DFT results

- antipolar orthorhombic (Pbca) HfO₂ doped with 6.25 cat.% Ti, in-plane lattice fixed to the polar phase's (111) plane at -3% biaxial strain, most stable orientation of this phase, one Hf₃₀Ti₂O₆₄ special quasirandom structure: r²SCAN+rVV10 mean Bader charge of Ti 2.36 e, mean Bader charge of Hf 2.72 e, mean Bader charge of O -1.35 e
- m-phase Hf₀.₅Zr₀.₅O₂ (P21/c) with a titanium content of 6.25% of all cations, in-plane lattice fixed to the polar phase's (001) plane at 0% biaxial strain, most stable orientation of this phase, one Hf₁₅Zr₁₅Ti₂O₆₄ special quasirandom structure: r²SCAN+rVV10 mean Bader charge of Ti 2.35 e, mean Bader charge of Hf 2.72 e, mean Bader charge of Zr 2.68 e, mean Bader charge of O -1.34 e